compound  symmetry  functional  remark  result
NbRhPt2  P4/mmm  r²SCAN  -  small-sphere absorption in water over the 400–700 nm range 6.2 μm²/μm³; small-sphere absorption in water over the 700–1350 nm range 2.6 μm²/μm³
CuReO3F2  P2_1/m  r²SCAN  -  3d orbital population per Cu atom (occupied states) 9.5; DOS-weighted average of E − E_VBM over occupied Cu 3d states -0.99 eV; 5d orbital population per Re atom (occupied states) 3.9; DOS-weighted average of E − E_VBM over occupied Re 5d states -7.04 eV; 2p orbital population per O atom (occupied states) 4.7; DOS-weighted average of E − E_VBM over occupied O 2p states -5.28 eV
Ba2HgZnO2Se2  P3m1  r²SCAN  -  effective hole mass parallel to the ab plane 0.68 m_0; effective hole mass along the crystallographic c axis 47 m_0
Sr5ZrTi4O15  Cmmm  r²SCAN  -  Bader partial charge averaged over Sr sites 1.63 e; Bader partial charge averaged over Zr sites 2.63 e; Bader partial charge averaged over Ti sites 2.34 e; Bader partial charge averaged over O sites -1.34 e
Mg2MnSe3  Imm2  r2SCAN+rVV10  -  calculated dE_g^dir/d ln V -3.42 eV; d ln μ/d ln V of the magnetic moment μ 0.10; bulk modulus (K) 52.2 GPa
Sc2PdB6  Pbam  r²SCAN  -  real relative permittivity (n² − k²) at 633 nm 6.3; imaginary dielectric function ε2(633 nm) 15
TaSb3O8  P1  HSE  -  calculated band gap 3.27 eV
Ca2Au3Al4Ge2  Cmmm  r²SCAN  -  intensity reflection coefficient at 450 nm 42 %; intensity reflection coefficient at 550 nm 38 %; intensity reflection coefficient at 633 nm 49 %; intensity reflection coefficient at 650 nm 51 %
CuMnVS4  Imma  r²SCAN  -  copper electric field gradient (Vzz) -0.79 ×10²¹ V/m²; quadrupole asymmetry parameter for copper 0.49; magnitude of e²qQ/h at the Cu site 4.20 MHz; highest zero-field quadrupole resonance frequency of the Cu nuclei 2.18 MHz; manganese electric field gradient (Vzz) 0.97 ×10²¹ V/m²; quadrupole asymmetry parameter for manganese 0.53
Ba2Ce2O5  C2/m  r2SCAN+U  -  average volume per atom 19.2 Å^3/atom
Li3AlMo2O6(AsO4)2  P-1  r²SCAN  -  4p orbital population per As atom (occupied states) 1.2; DOS-weighted average of E − E_VBM over occupied As 4p states -4.53 eV; 2p orbital population per O atom (occupied states) 4.9; DOS-weighted average of E − E_VBM over occupied O 2p states -2.26 eV
LaIrPdP2  P4/nmm  r²SCAN  -  ε2 at 0.5 eV excluding the intraband (Drude) term 40; ε2 at 0.75 eV excluding the intraband (Drude) term 32; ε2 at 1 eV excluding the intraband (Drude) term 19; ε2 at 1.25 eV excluding the intraband (Drude) term 17; ε2 at 1.5 eV excluding the intraband (Drude) term 14; ε2 at 2 eV excluding the intraband (Drude) term 9.4
SrLa2Rh  R3m  r²SCAN  -  average volume of strontium atoms by Bader partitioning 46.1 Å^3; average volume of lanthanum atoms by Bader partitioning 36.7 Å^3; average volume of rhodium atoms by Bader partitioning 33.4 Å^3
PuRuB4  Cmmm  r²SCAN  metallic, and in good metals electrons carry most of the heat  B/G 1.19; longitudinal sound velocity 6.83 km s⁻¹; shear wave velocity 4.30 km s⁻¹; average sound speed v_avg 4.73 km s⁻¹; TD 648 K; theoretical minimum κL 1.8 W/(m·K)
YSc2Au4Si4  Immm  r²SCAN  -  small-sphere absorption in water over the 400–700 nm range 12 μm²/μm³; small-sphere absorption in water over the 700–1350 nm range 4.4 μm²/μm³
Rh3In3Ga  R-3m  r²SCAN  -  CIELAB lightness L* 79; CIE a* 2; colour coordinate b* 7; C* 7